zinc blende indium phosphide, S replacing P (S_{P}), defect charge +1, carrier-phonon scattering not included | HSE06 (partly with r2SCAN force constants) + T-matrix and Boltzmann transport (remark: the same calculation in r2SCAN missed its lab check on dopants that give free carriers; the defect's scattering is probably a little low) | critical defect density n_c for a 10% loss of lattice thermal conductivity (LTC) at 300 K 2.1e+19 per cm³ | critical defect density n_c for a 50% loss of lattice thermal conductivity (LTC) at 300 K 3.2e+20 per cm³
wurtzite aluminum nitride in P6₃mc, Na replacing Al (Na_{Al}), direction-averaged, defect charge -2, carrier-phonon scattering not included | r2SCAN + T-matrix and Boltzmann transport (remark: this method missed its lab check on dopants that give free carriers; the defect's scattering is probably a little low) | critical defect density n_c for a 10% loss of lattice thermal conductivity (LTC) at 300 K 7.1e+18 per cm³ | critical defect density n_c for a 50% loss of lattice thermal conductivity (LTC) at 300 K 1.1e+20 per cm³